First-principles data

initially bare monoclinic HfO2(-111), after adding 5.3 HF per nm², one impact of a neutral 25 eV Ar atom, perpendicular impact, aimed 1.68 Å laterally from a H atom lying 0.8 Å beneath the top and 1.51 Å from an O atom 1.7 Å beneath the top, 0 K slab by r2SCAN molecular dynamics (remark: the total energy wasn't well conserved; one trajectory, not a mean) -> maximum recoil energy E_r,max of O slab atoms 2.07 eV, maximum recoil energy E_r,max of Hf slab atoms 8.98 eV, maximum recoil energy E_r,max of F slab atoms 0.27 eV, maximum recoil energy E_r,max of H slab atoms 0.25 eV